Relaxed structures from a DFT study of an As dangling bond (backed by two Ga and one In) near the interface of Al2O3 on In0.5Ga0.5As(110)

They can include metastable forms and reference structures, such as a clean host or a free molecule. Learned potentials proposed many of the starting structures, and made any amorphous part.

A reaction's end (Al60As54ClGa30H3In24O90), relaxed in HSE06:
262
Lattice="11.849 0 0 0 12.4576 0 0.4713 -0.3127 30.4117" pbc="T T T"
As 1.675 4.143 0.153
As 1.651 8.232 0.192
As 7.368 8.261 0.196
As 1.66 -0.004 0.301
As 7.813 4.132 0.431
Ga 3.126 6.197 0.496
Ga 9.081 1.906 0.643
Ga 8.904 6.449 0.664
Ga 8.957 10.024 0.73
Ga 2.754 10.306 0.812
As 7.762 12.278 0.832
Ga 2.795 2.114 0.866
H 8.588 12.29 2.105
In 0.255 4.132 2.36
In 0.301 8.217 2.438
In 6.147 4.165 2.52
In 6.085 8.215 2.485
In 0.203 12.368 2.487
As 10.516 2.036 2.62
As 4.493 2.118 2.632
As 4.472 6.166 2.591
As 10.465 6.197 2.554
As 10.487 10.247 2.633
As 4.436 10.262 2.603
In 5.873 12.399 2.705
Ga 9.042 2.017 4.65
As 1.724 4.117 4.58
As 7.698 4.104 4.638
Ga 9.074 6.184 4.637
As 1.77 8.215 4.619
As 7.672 8.242 4.59
As 1.76 12.4 4.619
Ga 3.1 2.055 4.7
Ga 3.16 6.152 4.666
Ga 3.102 10.306 4.686
Ga 9.038 10.314 4.653
As 7.64 12.399 4.669
In 0.168 -0.05 6.695
As 10.411 2.013 6.723
In 0.157 4.091 6.676
In 6.11 4.091 6.74
As 4.507 6.156 6.733
As 10.415 6.165 6.723
In 0.157 8.24 6.677
In 6.099 8.233 6.691
As 4.509 10.317 6.713
As 10.421 10.329 6.703
In 6.086 -0.049 6.775
As 4.491 2.029 6.76
As 1.76 -0.055 8.779
As 7.691 -0.051 8.833
Ga 3.119 2.033 8.833
Ga 9.063 2.018 8.817
As 1.736 4.094 8.781
As 7.691 4.086 8.845
Ga 3.119 6.162 8.776
Ga 9.061 6.164 8.809
As 1.748 8.242 8.762
As 7.703 8.24 8.767
Ga 3.122 10.317 8.757
Ga 9.055 10.329 8.767
As 4.517 6.148 10.819
In 6.107 8.219 10.84
In 12.01 8.253 10.849
As 4.544 10.309 10.771
As 10.409 10.328 10.828
In 0.169 -0.055 10.859
In 6.085 -0.039 10.905
As 4.49 2.023 10.921
As 10.414 2.021 10.905
In 0.175 4.081 10.89
As 10.427 6.159 10.893
In 6.115 4.078 10.956
Ga 3.227 10.304 12.834
Ga 8.968 10.339 12.84
As 1.833 -0.109 12.889
Ga 3.141 6.171 12.851
As 7.657 8.222 12.947
As 1.798 8.256 12.886
As 7.638 -0.026 13.004
Ga 3.156 2.001 13.027
Ga 9.046 2.001 12.997
As 1.801 4.087 12.952
Ga 9.057 6.177 12.973
As 7.677 4.099 13.112
As 10.322 10.259 14.847
In 11.959 12.27 14.829
In 12.021 8.317 14.939
As 4.628 10.399 14.854
As 10.59 1.983 14.952
In 0.241 4.097 15.045
As 4.384 6.213 14.972
As 10.488 6.173 15.009
In 6.05 8.225 15.032
As 4.471 1.982 15.182
In 5.925 4.119 15.171
In 6.282 -0.005 15.284
As 8.094 3.806 16.698
Ga 2.637 6.472 16.707
Ga 3.098 10.353 16.74
As 1.652 -0.074 16.927
Ga 8.945 10.248 16.896
Ga 9.049 6.064 17.027
Ga 2.817 2.061 17.066
As 1.445 8.536 17.149
As 7.581 8.078 17.176
Ga 9.836 1.563 17.289
As 1.512 4.292 17.323
As 7.861 -0.037 17.401
H 4.086 10.51 17.968
O 3.617 6.617 18.333
O 10.32 9.986 18.288
O 10.896 2.812 18.416
O 9.95 5.566 18.839
O 3.378 1.472 18.944
O 10.499 0.496 18.964
Cl 7.91 3.131 19.019
Al 11.321 4.449 19.087
O 4.996 4.026 19.165
Al 10.962 11.336 19.209
Al 2.089 0.144 19.305
Al 3.842 5.277 19.428
Al 3.829 7.844 19.579
Al 7.011 8.45 19.632
O 5.127 9.028 19.573
Al 9.704 9.121 19.724
O 8.013 9.887 19.68
O 0.762 11.187 19.733
O 8.741 7.679 19.867
Al 11.149 1.846 19.956
Al 3.985 2.699 20.07
O 6.213 11.581 20.065
O 2.773 4.112 20.246
Al 8.948 6.04 20.246
O 3.159 11.255 20.235
O 1.06 1.354 20.275
O 2.253 8.354 20.341
Al 4.815 10.605 20.343
Al 6.297 3.989 20.4
O 0.667 5.694 20.41
O 4.485 6.523 20.545
Al 1.841 10.094 20.527
O 7.276 5.502 20.57
O 5.743 2.306 20.703
O 10.883 3.605 20.714
O 11.254 8.55 20.663
Al 6.218 0.669 20.815
O 10.041 10.76 20.751
Al 8.019 11.212 20.757
Al 0.746 7.389 20.896
O 7.96 0.533 21.118
O 6.665 7.983 21.395
Al 1.639 4.625 21.494
Al 5.919 6.338 21.604
O 10.604 1.185 21.657
O 3.431 2.134 21.719
Al 1.761 1.782 21.817
O 5.441 4.541 21.916
O 9.797 5.936 21.855
Al 11.141 9.952 21.97
O 5.109 0.339 22.085
O 1.148 9.962 22.149
O 4.923 10.162 22.115
Al 8.949 1.424 22.214
Al 10.169 4.204 22.229
O 7.709 10.5 22.393
O 1.057 3.22 22.507
O 8.697 3.153 22.604
Al 6.413 9.263 22.56
O 2.593 5.44 22.722
O 0.533 7.074 22.704
Al 4.776 1.961 22.944
O 1.332 0.502 22.978
Al 10.594 7.15 22.996
Al 11.383 0.424 23.056
O 5.164 6.617 23.175
O 10.385 8.878 23.174
Al 4.316 5.034 23.317
O 10.986 11.237 23.292
Al 4.692 11.569 23.267
O 8.901 0.441 23.693
O 11.073 4.396 23.718
Al 1.913 9.662 23.716
O 2.844 8.187 23.834
O 6.407 1.95 23.851
Al 1.935 6.616 23.915
O 4.248 3.416 24.018
Al 7.909 11.396 23.951
Al 7.531 3.302 24.098
O 3.146 10.9 24.139
O 4.048 0.751 24.189
O 6.098 8.747 24.192
O 6.207 11.683 24.189
O 11.111 1.58 24.349
Al 0.408 3.004 24.287
Al 4.484 7.656 24.402
Al 2.297 0.576 24.483
O 10.082 6.719 24.617
Al 10.671 10.038 24.594
O 6.859 4.742 24.669
O 2.009 2.252 24.942
O 3.562 6.034 24.905
O 0.647 9.686 24.91
O 8.825 10.284 24.951
Al 5.947 0.682 25.243
Al 9.441 1.291 25.213
O 8.753 2.923 25.343
Al 11.191 5.345 25.254
O 0.866 6.398 25.383
Al 3.662 2.783 25.541
O 12.042 3.846 25.846
O 7.675 0.47 25.933
Al 6.509 8.503 25.903
O 1.998 -0.189 26.035
Al 3.267 11.041 25.979
O 7.48 7.006 26.07
Al 9.228 7.03 26.148
O 4.777 8.177 26.123
O 4.992 1.821 26.331
Al 6.799 5.308 26.296
O 4.878 11.459 26.3
O 10.73 10.315 26.371
Al 3.742 5.613 26.631
O 2.96 3.984 26.711
O 10.157 5.651 26.75
O 2.474 9.716 26.823
Al 0.61 9.948 26.765
Al 8.94 10.099 26.776
O 10.038 1.421 26.858
O 7.095 9.816 26.919
Al 8.931 3.052 27.144
O 5.327 5.452 27.09
Al 1.143 6.816 27.131
Al 1.29 3.668 27.222
O 9.407 8.369 27.273
O 2.857 6.965 27.425
O 7.682 4.306 27.491
Al 3.693 8.57 27.51
O 12.111 8.273 27.575
Al 7.876 0.34 27.699
Al 5.711 10.733 27.676
Al 1.718 0.329 27.814
O 0.903 1.985 27.807
O 0.709 5.263 27.934
O 0.461 11.465 27.952
O 9.033 11.471 27.963
Al 4.927 1.215 28.067
O 3.357 0.561 28.219
Al 11.042 1.859 28.214
O 6.243 -0.124 28.277
O 8 1.983 28.26
O 10.357 3.506 28.296
Al 10.823 5.204 28.329
O 4.697 9.583 28.474
Al 10.624 8.25 28.604
Al 10.682 11.483 28.763
Al 6.918 3.308 28.862
O 5.4 2.555 29.037
O 10.488 6.599 29.334
O 10.668 0.713 29.479
O 10.553 9.812 29.468
H 4.68 5.895 29.766
